First-principles data

formula & case & functional & hydrogen–hydrogen separation in the developing bond [angstrom] & Mayer bond index of the incipient H–H bond \\
\hline
the transition state of the gas-phase protolysis GeH4 + CH3SH → GeH3SCH3 + H2 & singlet path & ωB97X-D3(BJ) & 1.04 & 0.39 \\